Task: estimate the GGA-PBEsol result for ordered Sc0.6In0.4N (R-3m) ((0001) in-plane biaxial strain of +3%).
Answer: mean electron mass 0.66 electron masses

Task: estimate the GGA-PBEsol result for MgTi2P2O10 (P21/c) (sheared by +0.75% between the [010] and [100] axes) (remark: doubtful).
Answer: mean electron mass 3.21 electron masses